DFT results

## rhombohedral Sb2Te3 (space group R-3m), silicon at an interstitial site
DD-RSH-CAM results
Si–Te nearest-neighbour bond length for charge +2: 2.54 angstrom